Computed values

Q: What does r2SCAN give for P substituting for Sb in CuSbF6 (Fm-3m) (1 in 4)?
A: The energy of substitution is -1.5 eV.

Q: What does PBEsol give for antimony at the tantalum position (SbTa) in Ta4N5 (tantalum nitride) (I4/m, No. 87) (1-in-16 replacement)?
A: The energy of substitution is 6.4 eV.

Task: estimate the PBEsol result for arsenic at the silicon position (AsSi) (6-fold site) in Hf2Ni12Si7 (hafnium nickel silicide) (P-3, No. 147) (1-in-14 replacement).
Answer: energy of substitution 0.5 eV

Task: estimate the PBEsol result for Cu substituting for Co in Zr5CoPb3 (P63/mcm) (1 in 4).
Answer: energy of substitution 0.2 eV

Task: estimate the PBEsol result for B substituting for C (next to 3 Hf and 3 Ti) in HfTi3C2Se2 (P3m1) (1 in 8).
Answer: energy of substitution 0.6 eV

Q: What does HSE06 give for silicon at the aluminum position (SiAl) (site 1 of 2) in ordered W1.5Mo1.5Al (Pmm2, No. 25) (1-in-8 replacement)?
A: The energy of substitution is -0.2 eV.

Q: What does PBEsol give for nickel at the chromium position (NiCr) in CrSbSe3 (chromium antimony triselenide) (Pnma, No. 62) (1-in-8 replacement)?
A: The energy of substitution is 0.9 eV.

Task: estimate the optB88-vdW result for Mn substituting for Cu in YCuBC (P4/nmm) (1 in 8) (remark: doubtful: it includes the strain energy of another functional's geometry).
Answer: energy of substitution -0.2 eV

Q: What does LDA give for arsenic at the sulfur position (AsS) (next to 3 Cd and 1 Mg) in MgCdSSe (P3m1, No. 156) (1-in-8 replacement) (remark: doubtful: it includes the strain energy of another functional's geometry)?
A: The energy of substitution is 2.6 eV.

Q: What does r2SCAN give for indium at the cadmium position (InCd) (site 2 of 2) in Cd2ZnSe3 (cadmium zinc selenide) (P3m1, No. 156) (1-in-8 replacement)?
A: The energy of substitution is 1.0 eV.

Task: estimate the PET-OMat-S+D3(BJ) (machine-learned potential) result for calcium at the zinc position (CaZn) in ZnCN2 (zinc cyanamide) (C2, No. 5) (1-in-8 replacement).
Answer: energy of substitution -2.8 eV

Q: What does PET-OMAD-S (machine-learned potential) give for Cu substituting for Ga in Ba3Ga2Al3 (P63/mmc) (1 in 8)?
A: The energy of substitution is 1.0 eV.

Q: What does PBEsol give for Sn substituting for Fe (12-fold site) in Fe5Al8 (I-43m) (1 in 10)?
A: The energy of substitution is 2.4 eV.

Task: estimate the HSE06 result for zinc at the indium position (ZnIn) (site 1 of 3) in Ag2In intermetallic (P-6m2, No. 187) (1-in-16 replacement) (remark: doubtful: it includes the strain energy of another functional's geometry).
Answer: energy of substitution -0.1 eV

Task: estimate the PBEsol result for mercury at the boron position (HgB) in BaSb2B2O7 (R32, No. 155) (1-in-6 replacement).
Answer: energy of substitution 7.1 eV

Q: What does r2SCAN+D3(BJ)-ATM+SOC give for selenium at the phosphorus position (SeP) in ZnGePAs (Cc, No. 9) (1-in-8 replacement) (remark: doubtful: it includes the strain energy of another functional's geometry)?
A: The energy of substitution is 0.6 eV.